Calculated properties

According to r²SCAN+rVV10, the (010) surface of K2SnCl6 (P21/c) (ending in Cl over Cl) has a filled surface states above valence top of 0.19 eV and a tensile surface stress averaged over directions of -0.1 N/m.

According to r2SCAN meta-GGA, the (010) surface of BaRuO4 (P21/c) (ending in half a plane of O over O, BaRuO, O, O, BaRuO, O, 2 O and O) has a filled surface states above valence top of 0.15 eV and a tensile surface stress averaged over directions of 0.6 N/m.